* Ca5Se4Te in I4/m: DFT-PBEsol hole effective mass mh* harmonically averaged over directions 0.371 m₀
* Al2Ga3InN6 in C222: DFT (r2SCAN) hole effective mass mh* harmonically averaged over directions 0.475 m₀
* C6H11NO2 in Pna21, at 2 gigapascals: r2SCAN+D3(BJ) hole effective mass mh* harmonically averaged over directions 1.850 m₀
* BN2Sc in P3m1: DFT (r2SCAN) hole effective mass mh* harmonically averaged over directions 1.220 m₀
* C14H8Se2 in P21/c, -1% biaxial strain parallel to (100): TASK hole effective mass mh* harmonically averaged over directions 3.469 m₀
* orthorhombic tridymite (O2Si) in C2221, shear strain of +3.6% between the [001] and [100] directions: N12 (remark: doubtful) hole effective mass mh* harmonically averaged over directions 1.969 m₀
* Be2SnGePAs3 in P1, at 0.5 GPa: DFT (r2SCAN) hole effective mass mh* harmonically averaged over directions 0.219 m₀
* AlAuSe2 in R-3m: DFT-PBEsol hole effective mass mh* harmonically averaged over directions 0.487 m₀, isotropic shear modulus μ (Hill approximation) 20.55 GPa, E_VRH 55.97 GPa, elastic stiffness coefficient c11 86.79 GPa, elastic stiffness coefficient c12 30.99 GPa
* CuGeLiMgSTe3 in P1: LMBJ (remark: doubtful) hole effective mass mh* harmonically averaged over directions 0.632 m₀
* LaNaO6Ti2 in P4/mmm: SCAN (remark: doubtful) hole effective mass mh* harmonically averaged over directions 1.423 m₀
* dry ice (CO2): r2SCAN+D4 (remark: doubtful) hole effective mass mh* harmonically averaged over directions 4.197 m₀
* MoO8WZr in Cm, at 3 gigapascals: DFT (LDA) hole effective mass mh* harmonically averaged over directions 1.779 m₀